Calculated properties

Q: What does r²SCAN+rVV10//rev-vdW-DF2 give for the sublimation 1/2 Cu2(iPr-amd)2(s) → CuC8H17N2(g) (molecular solid, space group: C2/c, formula units per primitive cell: 4) (remark: the same calculation in rev-vdW-DF2 missed its lab check on differences between like compounds)?
A: The static sublimation energy (no vibrations) is 312.4 kJ/mol and the sublimation enthalpy at 298 K is 304.6 kJ/mol.

Q: What does CCSD(T)//PBE0-D3(BJ) give for the gas-phase reaction GeMe3(NEtMe) → GeMe3 + NEtMe (remark: not checked against measurements)?
A: The bond dissociation enthalpy at 298 K is 322.5 kJ/mol.

Task: estimate the B3LYP-D4/C-PCM result for the SiO2 model cluster Si(OSiH3)2(OH)-OSiH3 at the second transition state of its silicon–oxygen bond scission by NH3 in aqueous medium (3 further explicit waters, etchant at 1 mol/L, associative path; at this point: Si-O forms).
Answer: Si-O distance (bond to the leaving group) 1.715 Å, magnitude of the imaginary frequency 74 cm-1, Si-O distance (forming bond) 2.469 Å and angle between the forming bond and the bond to the leaving group 85 degrees

Q: What does binary-encounter-Bethe (BEB) theory on Hartree-Fock orbitals with an ωB97M-V threshold give for gaseous MgEtCl (name: chloro(ethyl)magnesium) (remark: not checked against measurements)?
A: The electron-impact ionization rate coefficient (Maxwellian electrons, kT = 2 eV) is 3.6e-16 m³/s, the electron-impact ionization rate coefficient (Maxwellian electrons, kT = 3 eV) is 2.8e-15 m³/s, the electron-impact ionization rate coefficient (Maxwellian electrons, kT = 5 eV) is 1.8e-14 m³/s and the electron-impact ionization rate coefficient (Maxwellian electrons, kT = 10 eV) is 8.9e-14 m³/s.

Q: What does r²SCAN+rVV10 give for single Pt atom on freestanding pristine monolayer InSe (adatom at its binding site) (remark: this method missed its lab check)?
A: The distance from the sheet's mid-plane is 2.56 Å.

Q: What does r²SCAN+rVV10 give for a gain peak (mostly the O-H stretch of OH bonded to two Zr) in the infrared difference spectrum (after less before, reacting groups only, field normal to the surface, 20 cm-1 line width) of the step O-H* + MoO2Cl2 → O-MoO2Cl* + HCl on hydroxylated m-ZrO2(-111) surface at a bridging OH coverage of 4.5 nm⁻² (1.3 nm² surface cell) (remark: not checked against measurements; the product may have lower forms)?
A: The infrared intensity gained (per cell, as that of one line of the same height) is 19 km/mol.

Task: estimate the r²SCAN result for an O atom (bonded to 3 In; 3.05 Å from the defect) at interstitial H (charge +1; as a hydroxyl; nearest metals Ga at 2.5 Å, In at 2.6 Å, In at 2.6 Å, Zn at 2.8 Å and In at 2.9 Å) in amorphous In-Ga-Zn-O (In:Ga:Zn = 2:1:1) (remark: such values missed their lab check; a learned potential made the glass; the sign means little, as η is near 1).
Answer: quadrupole coupling C_Q of ¹⁷O 3.68 MHz and field-gradient asymmetry η 0.97

Task: estimate the rev-vdW-DF2//r²SCAN+rVV10 result for MoO2Cl2 adsorbed on a full inhibitor layer of benzotriazole (bound by benzotriazole + OH* → C6H4N3* + H2O; 3.6 per nm²), less one molecule per cell, on amorphous Al2O3 with 7.2 OH per nm² (1.11 nm² cell) (remark: not checked against measurements; includes a rearrangement of the surface; one patch of a glass that a learned potential made; the slab has a lower form).
Answer: molecular adsorption energy (negative if bound) -1.19 eV

Task: estimate the HSE06 result for Mo(i) in B-Ta2O5 [C2/c] (remark: a lower state may be missing; less sure for a partly filled d or f shell; a charge may not be stable; the host's gap is unsure; this method missed its lab check).
Answer: transition level above valence band (+3/+2) 3.45 eV, transition level below conduction band (+3/+2) 1.31 eV, transition level above valence band (+2/+1) 3.50 eV and transition level below conduction band (+2/+1) 1.26 eV

Q: What does RPBE//rev-vdW-DF2 give for BH3 on O-precovered Mo(110) (10.7 O/nm²) (supercell area of 1.12 nm²) (remark: the same calculation in rev-vdW-DF2 missed its lab check on clean surfaces; the layer has a lower arrangement that the search missed)?
A: The adsorption energy (negative if bound) is -1.47 eV and the change in adsorption energy from the clean surface (positive if weaker) is 0.97 eV.

Q: What does rev-vdW-DF2 give for CNC(CH2)NC/Ni(111)?
A: The net Bader charge on the adsorbate is -0.73 e, the work function change on adsorption (one adsorbate per 0.85 nm²) is -0.38 eV and the highest harmonic wavenumber of the adsorbate is 3201 cm-1.

Task: estimate the PBEsol result for the band of the rock of CH3 bonded to N (mixed with the bend of OH bonded to Si; umbrella of CH3 bonded to Si; the highest in wavenumber of 4 such; one mode per cell) at the reacting site after the step O-H* + SiMe2(NMe2)2 → O-SiMe2(NMe2)* + HNMe2 on low-cristobalite SiO2(101) (single-silanol coverage: 4.9 nm⁻²) (1.6 nm² surface cell) (remark: such values missed their lab check in r2SCAN+rVV10; the product may have lower forms).
Answer: harmonic wavenumber 1234 cm-1

Q: What does scalar-relativistic r²SCAN give for a pair of neutral Si and Co atoms in vacuum (zero of energy at infinitely separated atoms, lowest electronic state obtained) (remark: not checked against measurements)?
A: The interaction energy (0.2 Å apart) is 7237.8 eV, the interaction energy (0.25 Å apart) is 4611.7 eV, the interaction energy (0.3 Å apart) is 3012.0 eV, the interaction energy (0.35 Å apart) is 2035.5 eV, the interaction energy (0.4 Å apart) is 1423.4 eV and the interaction energy (0.45 Å apart) is 1021.7 eV.

Q: What does ωB97M-V//ωB97X-D3(BJ) give for the appearance of O⁺ from gaseous OsOF3 under electron impact (co-products: OsF3 + 2 e⁻) (remark: not checked against measurements)?
A: The thermochemical threshold energy at 0 K is 18.90 eV.

Task: estimate the r²SCAN on r²SCAN+rVV10 geometries result for a freestanding MgO thin film with (210) surfaces and 16 cation layers derived from the Fm-3m rocksalt structure (2×1 surface unit cell, area 39 Å², HF adsorbed on both sides, 2 on each) (remark: not checked against measurements; sensitive to the arrangement of H).
Answer: magnitude of the difference between its faces' vacuum levels 0.00 eV

Task: estimate the HSE06 result for an O vacancy with added 2 H near the interface of orthorhombic Hf0.5Zr0.5O2(100) on amorphous SiO2 (depth into orthorhombic Hf0.5Zr0.5O2 from interface 1: 0.7 Å) (remark: one site in one model; this method missed its lab check).
Answer: transition level above valence band of orthorhombic Hf0.5Zr0.5O2 (+2/0) 4.32 eV

Task: estimate the r²SCAN ΔSCF on r²SCAN+rVV10 geometries result for a C atom (in C4H10AlO; bonded to H, O and 2 C) of reacted AlMe2(OiPr) (split into C4H10AlO (on Si) and CH3 (on Si)) on bare Si(100) p(2×2) surface with tilted dimers (surface coverage 0.85 nm⁻²) (remark: not checked against measurements; other products may be lower).
Answer: initial-state part of the C 1s shift (relative to C bonded to H, O and 2 C in gaseous AlMe2(OiPr)) 2.14 eV

Task: estimate the r²SCAN with half a core hole result for an O atom (neighbours Ga at 1.83 Å (which has 4 O), Ga at 1.92 Å (4 O), In at 2.28 Å (4 O); 2.8 Å from the defect) at an O vacancy (charge 0; the missing O was bonded to 2 In and 2 Ga; nearest metals In at 1.6 Å, Ga at 2.0 Å, Ga at 2.4 Å, In at 2.6 Å and Zn at 2.9 Å) in amorphous form of InGaZnO4 (remark: such values missed their lab check; a learned potential made the glass).
Answer: shift of the onset of the O K-edge absorption (relative to the same atom without the defect) -1.11 eV and shift of the centroid of the O K-edge absorption (relative to the same atom without the defect) -0.40 eV

Q: What does HSE06 + Boltzmann transport with a constant mean free path give for YNiGa2 [Cmcm] (DFT-r2SCAN optimised structure, a0 < c0 < b0) (remark: the same calculation in r2SCAN missed its lab check; so anisotropic that a polycrystal's value can lie far from the mean)?
A: The apparent carrier density from the size of the mean Hall coefficient at 295 K is 2.09 ×10²² cm⁻³ and the Hall mobility at 295 K per nm of mean free path is 1.73 cm²/(V s).

Q: What does ωB97M-V//PBE0-D3(BJ) give for the gas-phase reaction TiCp(NMe2)3 + SiH4 → TiCpH(NMe2)2 + SiH3(NMe2) (remark: not checked against measurements)?
A: The reaction enthalpy at 298 K is 25.3 kJ/mol, the Gibbs energy of reaction at 298 K and 1 bar is 15 kJ/mol, the Gibbs energy of reaction at 500 K and 1 bar is 6 kJ/mol and the Gibbs energy of reaction at 700 K and 1 bar is -2 kJ/mol.

Q: What does ωB97M-V/SMD//B3LYP-D4 give for the aqueous cleavage of the Ga-O bond of Ga(OH)2(H2O)-OSn(OH)3 (a cluster model of an oxide of In, Ga, Zn or Sn, such as IGZO or ITO) by F⁻ (3 further explicit waters, etchant at 1 mol/L, a path on which the metal first binds the new group) (remark: this method missed its lab check; includes the metal's uptake of water; the metal may hold too few waters; forms with a further bridge, which can be much lower, were left out)?
A: The Gibbs energy of the reactant complex relative to the separated reactants (25 °C) is -64.2 kJ/mol, the Gibbs energy of the first transition state relative to the separated reactants (Ga-F forms and H transfer, 25 °C) is -48.7 kJ/mol, the Gibbs energy of the intermediate relative to the separated reactants (with the bond whole and a new group other than water on the metal, 25 °C) is -81.8 kJ/mol, the Gibbs energy of the second transition state relative to the separated reactants (Ga-O breaks, 25 °C) is -59.2 kJ/mol and the Gibbs energy of the product complex relative to the separated reactants (25 °C) is -63.2 kJ/mol.

Task: estimate the vdW-DF2 result for clean Si-Co-Si trilayer-terminated CoSi2(111) with adsorbed Br2 (coverage 0.91 per nm², reacted: split into 2 × Br (on Co and Si), 1 Br-Br bond opened).
Answer: shortest bond from adsorbate Br to surface Si 2.44 Å

Q: What does r²SCAN give for non-defect Al-O bond near the interface of a-InGaZn4O7 covered by a-Al2O3 (0.9 Å into the amorphous Al2O3 from interface 1, total charge 0, reaction: Al-O + H2 → Al-H + H-O) (remark: one path at one site in one model; the reactants have a lower arrangement; only H's modes are counted, with one too many at the saddle; not checked against measurements)?
A: The zero-point correction to the forward barrier (with hydrogen) is -0.017 eV, the zero-point correction to the forward barrier (with deuterium) is -0.012 eV, the zero-point correction to the reverse barrier (with hydrogen) is -0.077 eV, the zero-point correction to the reverse barrier (with deuterium) is -0.055 eV, the zero-point correction to the reaction energy (with hydrogen) is 0.060 eV and the zero-point correction to the reaction energy (with deuterium) is 0.042 eV.

Q: What does ωB97M-V//ωB97X-D3(BJ) give for gaseous WO2Br⁻ (singlet, anion of: bromodioxotungsten)?
A: The electronic energy of the triplet relative to the singlet is 0.36 eV.

Q: What does rev-vdW-DF2 give for Ir(EtCp)(chd) adsorbed on Ir(111) precovered with 5.6 NH per nm² (1.61 nm² cell, chd: 1,3-cyclohexadiene) (remark: the layer has a lower arrangement that the search missed; the search may have missed a lower arrangement of the layer)?
A: The longest C-C bond length within the adsorbate is 1.53 Å and the longest Ir-C bond length within the adsorbate is 2.30 Å.

Q: What does HSE06 ΔSCF on r²SCAN+rVV10 geometries give for an O atom (in C9H21O3Ti; bonded to C and Ti, and to Hf of the surface; one of 2 alike) of the adsorbed product of the step O-H* + Ti(OiPr)4 → O-Ti(OiPr)3* + iPrOH on HfO2(-111) (monoclinic, hydroxylated, 2.3 terminal OH nm⁻² + 2.3 bridging OH nm⁻²) (surface coverage 0.76 nm⁻²) (remark: not checked against measurements; the product may have lower forms)?
A: The core-level O 1s binding-energy shift (relative to O bonded to C and Ti in gaseous Ti(OiPr)4) is -0.06 eV.

Q: What does rev-vdW-DF2 give for SiI3CH3 adsorbed on tetragonal MoSi2(110) with mixed Mo/Si termination (remark: this method missed its lab check on binding energies)?
A: The harmonic free energy of adsorption at 10 Pa (200 °C) is -1.52 eV, the harmonic free energy of adsorption at 10 Pa (300 °C) is -1.24 eV and the harmonic free energy of adsorption at 10 Pa (400 °C) is -0.97 eV.

Q: What does LAK on r²SCAN geometries give for an O atom (bonded to 1 In, 1 Ga and 1 Zn; 3.58 Å from the defect) at an O vacancy (charge 0; the missing O was bonded to 2 In and 2 Zn; nearest metals In at 1.7 Å, In at 2.2 Å, Zn at 2.2 Å, Zn at 2.6 Å and In at 3.4 Å) in amorphous In-Ga-Zn-O (In:Ga:Zn = 4:2:3) (remark: such values missed their lab check; a learned potential made the glass)?
A: The quadrupole coupling C_Q of ¹⁷O is 4.60 MHz.

Task: estimate the r²SCAN result for P42/nmc HfO2 containing 6.25 cation% La, 3.12 cation% Si and compensating vacancies on 1.56% of O sites (fully relaxed, single Hf29La2SiO63 SQS) (remark: not checked against measurements; the tetragonal cell is distorted, and is tetragonal only on average; the cell is held, and may deform if free).
Answer: mean optical permittivity 4.62

Task: estimate the transition-state theory on r²SCAN+rVV10 result for the reaction Hf(MeCp)2Me(OMe) → C14H19HfO* + H* (by C-H scission; Hf(MeCp)2Me(OMe) = methoxo(methyl)bis(methylcyclopentadienyl)hafnium) at a full inhibitor layer of acetylacetone (enol) (bound by Hacac → C5H7O2* + ½ H2; 2.5 per nm²) on bare Ru(0001) (1.57 nm² cell, gas at 10 Pa) (remark: not checked against measurements; with estimated vibrations).
Answer: log10 of the prefactor of the reaction from the adsorbed state in s⁻¹ (250 °C) 10.5 and log10 of the rate constant of the reaction from the adsorbed state in s⁻¹ (250 °C) -3.5

Q: What does r²SCAN+rVV10 give for a single carbon atom on an unsupported h-BN monolayer missing one boron atom (transition-state structure for through-plane transport)?
A: The distance from the sheet's mid-plane is 0.00 Å, the Bader charge of C is 1.29 e, the magnetic moment in the PAW sphere of C is 0.40 μB, the shortest distance from the guest C to the sheet's N is 1.41 Å, the largest displacement of an atom of the sheet is 0.35 Å and the deformation energy of the sheet is 0.80 eV.

Task: estimate the r²SCAN-D4//ωB97X-D3(BJ) result for dissociative electron capture by gaseous GeI3 to give GeI2⁻ and atomic iodine (remark: not checked against measurements).
Answer: thermochemical threshold energy at 0 K -0.70 eV